Computed values

bare Ru(0001) surface, reaction SiMe2Cl2 → SiC2H6* + Cl* + Cl* (in which further bonds part too; SiMe2Cl2 = dichlorodimethylsilane), 1.01 nm² surface unit cell, gas-phase pressure of 10 Pa by transition-state theory on rev-vdW-DF2//r2SCAN+rVV10 (remark: this method missed its lab check on sticking probabilities; with estimated vibrations) => base-10 logarithm of the unimolecular rate constant from the adsorbed state in s⁻¹ at 250 °C 7.8
low-cristobalite SiO₂ (101) facet terminated by single silanols at 4.9/nm², N atom (in C16H41N4Nb; bonded to 2 C and Nb) of reacted Nb(NtBu)(NEt2)3 (turned into C16H41N4Nb (with H2 from the slab, on O)), surface coverage 0.61 nm⁻² by r2SCAN on r2SCAN+rVV10 geometries (remark: other products may be lower) => Bader effective charge of nitrogen in the ground state -1.21 e, N Bader charge (core-hole state, incl. hole charge) -1.18 e, change in adsorbate Bader electron population from the ground state to the core-hole state (overestimates electron transfer) 0.15
bixbyite In₂O₃, F(O) center, charge +1, atom: O with 4 In at 2.17 to 2.24 Å and 1 F at 2.76 Å, 2.8 Å from the defect by HSE06 ΔSCF on r2SCAN geometries (remark: such values missed their lab check) => O 1s binding energy shift with respect to the pristine bulk 0.61 eV
an isolated pair of neutral Kr and I atoms, lowest electronic state found, positive if the I end is positive by scalar-relativistic r2SCAN => μ(R = 3.5 Å) -0.59 D
Pb-doped rutile TiO₂ with 1 Pb replacing Ti and 1 O vacancy per 12 formula units, zero-stress geometry in Pm, lowest-energy atomic arrangement found, directions of the perfect rutile cell, taking a ≤ b by DFT (LDA) (remark: the same calculation in r2SCAN+rVV10 missed its lab check; the rutile cell is partly reconstructed; the rutile cell can't hold a distortion that may lower it; the cell is polar, so this may be a frozen ferroelectric's response; undoped rutile TiO2 comes out much too soft) => frequency of the soft mode polarized along a 77 cm-1, soft-mode frequency (E ∥ b) 77 cm-1, ω_soft (E ∥ c) 48 cm-1, fractional soft-mode contribution to ε_ion along a 0.13, relative contribution of the soft mode to the lattice dielectric constant along b 0.13, relative contribution of the soft mode to the lattice dielectric constant along c 0.32
reaction 3 Rh(CH2CHCH2)3(g) + 4 SiH3CH3(g) → Rh3Si4(s) + 31/3 CH3CHCH2(g) + 7/2 H2(g) by ωB97M-V with measured sublimation enthalpies and rev-vdW-DF2's formation energy of the solid (remark: this method missed its lab check) => enthalpy change of the reaction at 298 K -10.33 eV
SrCu₄As₂ (R-3m), geometry optimized at the r²SCAN level by PBEsol + Boltzmann transport with a constant relaxation time (remark: the same calculation in r2SCAN missed its lab check on Hall coefficients for a constant mean free path) => 295 K ordinary Hall coeff. (low field, B along a, − for electrons, + for holes) -6.92 ×10⁻¹⁰ m³/C, low-field ordinary Hall coeff. (295 K, B ∥ c, n-type negative) 3.66 ×10⁻¹⁰ m³/C, orientationally averaged weak-field ordinary Hall coefficient at 295 K -3.39 ×10⁻¹⁰ m³/C
gas-phase dissociative electron attachment e⁻ + MoO(OMe) → Mo(OMe)⁻ + O by CCSD(T)//ωB97X-D3(BJ) (remark: not checked against measurements; some of this molecule's thresholds have a large triples correction) => E_th (thermochemical, 0 K) 6.10 eV
hydroxylated m-HfO₂(-111) with terminal and bridging OH coverages of 2.3 and 2.3 nm⁻², Cl atom (in Cl3Hf; bonded to Hf) of reacted HfCl4 (split into Cl3Hf (on Hf and O) and Cl (on Hf)), surface coverage 0.76 nm⁻² by r2SCAN+rVV10 (remark: other products may be lower) => d(Cl–Hf) 2.34 Å, height h above the top non-H atom of the adsorbate-free slab 2.3 Å
O vacancy near the SiO₂/4H-SiC interface on the polar basal-plane faces, 4.0 Å from interface 1 on the amorphous SiO₂ side, Si-face (0001) 4H-SiC/SiO₂ interface, bonded to 2 Si atoms by DFT-HSE06 (remark: one site in one model; shallow levels aren't counted) => thermodynamically stable charge state over the entire 4H-SiC band gap 0.00 e
layered hexagonal (held flat) AlN with Zn on 16.7% of the cation sites and Ta on 8.33% of the cation sites, stress-free, one quasi-random Al36Zn8Ta4N48 cell by r2SCAN+rVV10 => volume per cation 20.56 Å^3, c-to-a ratio 1.270
bare Co(0001) surface, reaction CoCp2 → C10H9Co* + H* (by C-H scission; CoCp2 = bis(cyclopentadienyl)cobalt) at a full inhibitor layer of acetylacetone (enol) (bound by Hacac → C5H7O2* + ½ H2; 2.7 per nm²), supercell area of 1.47 nm² by optB88-vdW//r2SCAN+rVV10 (remark: not checked against measurements; its electronic state is in doubt; the inhibitors move aside, over an unknown barrier) => ΔE, separated reactants → adsorbed products 0.10 eV
amorphous indium zinc oxide with an atomic In:Zn ratio of 1:1, O atom (neighbours Zn at 2.01 Å (which has 4 O), In at 2.07 Å (4 O), In at 2.20 Å (6 O); 2.69 Å from the defect) at an O vacancy (charge +2; the missing O was bonded to 2 In and 2 Zn; nearest metals Zn at 2.1 Å, In at 2.3 Å, In at 2.5 Å, Zn at 3.0 Å and Zn at 3.1 Å) by r2SCAN with a full core hole (remark: such values missed their lab check; a learned potential made the glass) => shift in the O K-edge absorption threshold with respect to the same atom without the defect -0.29 eV, shift of the intensity-weighted mean energy of the O K-edge absorption vs. the same atom with the defect absent -0.57 eV
melt-quenched amorphous InGaZnO₄ (quench rate 270 K/ps), O atom (bonded to 2 In and 1 Zn; 3.00 Å from the defect) at interstitial H (charge -1; as H on metal; nearest metals In at 1.7 Å, Zn at 3.0 Å, Ga at 3.2 Å, Zn at 3.4 Å and Zn at 3.5 Å) by DFT-r2SCAN (remark: not checked against measurements; a learned potential made the glass; usually not the lowest form at this charge; without the cell's charged background, about 0.2 eV higher per unit of positive charge; with the core hole its sign may differ) => ΔE_B(O 1s, initial state) with respect to the pristine-film O average 0.10 eV, initial-state O 1s core-level binding energy shift relative to the same atom in the defect-free structure -0.16 eV
layered hexagonal (held flat) Al0.75Sc0.25N with B on 2.08% of the cation sites, stress-free, one quasi-random Al35Sc12BN48 cell by r2SCAN+rVV10 => effective coordination number of Al 4.5, mean bond distance of Al to its bonded neighbours 1.959 Å, effective coordination number of Sc 4.8, mean bond distance of Sc to its bonded neighbours 2.106 Å, effective coordination number of B 3.0, mean bond distance of B to its bonded neighbours 1.565 Å
second transition state in the aqueous cleavage of the Si-C bond of Si(OH)3-C≡CH (a cluster model of a low-k film, as made or after a plasma) by acid hydrolysis with H3O⁺, 3 further explicit waters, etchant at 1 mol/L, associative path; at this point: Si-C breaks and 3 H transfers by ωB97M-V/SMD//B3LYP-D4 => Si–C(leaving group) Wiberg bond index 0.37, IAO-derived charge of the silicon center 1.85 e, net atomic charge of the leaving C from IAO population analysis -0.50 e
As substituting for Si at the coincidence interface of tetragonal MoSi2(110) with β-Si3N4(0001), most energetically favourable site, 1 impurity atom per 0.53 nm², cell matching 3:1, misorientation 29.9°, strain on Si₃N₄ 3.1%/2.8% by DFT-r2SCAN (remark: an idealized interface, with no sites tried inside the Si3N4) => nearest Mo neighbor distance of the As solute 2.57 Å, nearest Si neighbor distance of the As solute 2.63 Å, nearest N neighbor distance of the As solute 3.15 Å, Bader charge of the As solute -0.48 e, Voronoi atomic volume of segregated As 16.5 Å^3
gaseous Ta(NMe2)⁺, quartet, cation of: (dimethylamido)tantalum by ωB97M-V//ωB97X-D3(BJ) (remark: the doublet is spin-contaminated, so the true gap may differ much; a ground state's spin is unsure) => E_el(doublet) − E_el(quartet) 0.03 eV
CH₃NC(CH₃)N* dissociation into CH₃CNCH₃* + N* on ScSi(010) (Sc/Si termination, c < a < b setting) by rev-vdW-DF2 (remark: this method missed its lab check; the program warned about an electronic state) => reaction barrier measured from the adsorbed reactant 1.04 eV
cubic Y₂O₃ (Ia-3), Hᵢ–Hᵢ center, charge 0, atom: O with 1 H at 0.99 Å, 4 Y at 2.36 to 2.64 Å and 1 O at 2.79 Å, 1.0 Å from the defect by r2SCAN ΔSCF (remark: such values missed their lab check) => O 1s binding energy shift with respect to the pristine bulk 2.48 eV, O 1s initial-state CLS vs. defect-free bulk 1.75 eV, screening contribution to the O 1s binding-energy shift with respect to the pristine crystal 0.73 eV
a shorted capacitor of tetragonal (P4mm) PbTiO3 (001) between RuO2-ended SrRuO3(001) electrodes, 25 cation planes thick, ending in PbO, cubic perovskite SrRuO3 strained to fit the film, abrupt single-domain model by spin-polarized r2SCAN+rVV10 on geometries relaxed without spin (remark: the same calculation in HSE06 missed its lab check; carriers spilled into the film in r2SCAN+rVV10, so barriers and fields reflect a pinned band edge, not the interface) => Φ_n (P pointing away from the interface) 1.31 eV, φ_Bn at the interface where P points from the film into the electrode -0.09 eV, depth of the valence-band maximum below the electrode Fermi level (P away from the interface) 0.70 eV, hole Schottky barrier height with polarization pointing toward the interface 2.09 eV
Mg2Rh (I4/mmm), r2SCAN structure by DFT-r2SCAN => mean Fermi velocity v_F 8.31 ×10⁵ m/s
AlN(10-10) surface with every topmost Al capped by one NH₂ and every topmost N by one H, surface N atom (bonded to 2 H and Al, and to Al of the adsorbate; donating 2 H bonds to N; level with the adsorbate-free surface's top heavy atom) beside the adsorbed product of the step N-AlMeCl* + NH3 → N-AlCl(NH2)* + CH4 (earlier: AlMe2Cl monomer binds at N-H and loses Me as CH4), surface coverage 1.08 nm⁻² by r2SCAN+rVV10 (remark: the product may have lower forms) => length of the shortest nitrogen–hydrogen bond 1.02 Å, N-H bond length (max) 1.03 Å, d(N–Al) 1.89 Å, bond length between surface N and adsorbate Al 1.92 Å, shortest H···N distance as hydrogen-bond donor 2.17 Å
GaAs, Ni(Ga) center, spin state with total moment 2 μB for defect charge -1 and 1 μB for defect charge -2 by HISS (remark: this method missed its lab check) => transition level ε(-2/-1) measured from the VBM 1.41 eV, transition level ε(-2/-1) measured down from the CBM 0.31 eV; vs experiment: GaAs (F-43m): defect level above the valence band = 0.35 eV (single crystal, for Ni, acceptor, Ni3+/Ni2+, Ga site, Hall effect vs temperature), defect level below the conduction band = 0.4 eV (for Ni, 0 K, second acceptor level, substitutional, DLTS)